HSE06 hybrid DFT run on GaAl3As2Sb2 in Cm finished: lattice constant a = 13.91 Å, lattice constant b = 4.186 Å, lattice constant c = 7.246 Å, density = 4.347 g/cm³, mean distance to the nearest neighbour = 2.516 Å, β of the conventional cell = 100.0 °